Task: estimate the DD-r²SCAN result for the $\mathrm{Os_{Hf}}$ defect in monoclinic HfO$_2$ in P2$_1$/c, No. 14 (total magnetic moment 2 μB for q = +2 and 3 μB for q = +1).
Answer: (2+/+) thermodynamic transition level above the valence band edge 1.59 eV and (2+/+) thermodynamic transition level below the conduction band edge 4.99 eV

Task: estimate the r²SCAN result for the $\mathrm{N_{i}}$ defect in 4H-SiC (total magnetic moment 1 μB for q = +2 and 0 μB for q = +1) (remark: one charge would lose its carrier to a band; this method missed its lab check).
Answer: (2+/+) thermodynamic transition level above the valence band edge -0.16 eV and (2+/+) thermodynamic transition level below the conduction band edge 2.76 eV